First-principles data

Calculations on Ga$_4$SeTe$_3$ [Pm] with HISS+SOC (remark: doubtful: it includes the strain energy of another functional's geometry) yield an energy of mixing from GaSe and GaTe in the R3m structure of 16.82 meV/atom.

Calculations on Ga$_2$SeTe [Pm] with optB88-vdW yield an energy of mixing from GaSe and GaTe in the R3m structure of 12.66 meV/atom.